Calculated properties

According to r2SCAN+rVV10, K$_{5}$CuPoO$_{2}$ in No. 123 has a maximum phonon wavenumber of 681 cm^-1, a frequency of the highest longitudinal optical (LO) mode at the Γ point of 676 cm^-1, an average phonon frequency ⟨ω⟩ of 164 cm^-1, a Debye characteristic temperature from the first moment of the phonon spectrum of 315 K, a largest gap in the vibrational density of states (VDOS) of 314 cm^-1 and a vibrational zero-point energy of 30.5 meV per atom.